DFT results

cubic tungsten (W) (space group Pm-3n), helium interstitial, under 1 bar of He, if no compound forms
functional: r2SCAN+rVV10 on rescaled r2SCAN geometries
remark: not checked against measurements
log10 of the solubility in He atoms per host atom (100 °C): -83.8
log10 of the solubility in He atoms per host atom (400 °C): -48.9
log10 of the solubility in He atoms per host atom (800 °C): -32.7